{"formula": "TaNb₃O₈", "sg": "C2/m, no. 12", "case": "at p = 5 GPa", "xc": "LDA", "density of states N(E) averaged over approximately E_F ± 0.4 eV [states/eV per atom]": 0.441}
{"formula": "Pd₂Ni₂SiGe₃", "sg": "Pm, no. 6", "case": "uniaxial [100] strain of +1.5%", "xc": "PBEsol", "density of states N(E) averaged over approximately E_F ± 0.2 eV [states/eV per atom]": 0.350, "strain-induced change in total energy [meV/atom]": 1.634, "axial stress under uniaxial loading (tensile positive) [GPa]": 2.112}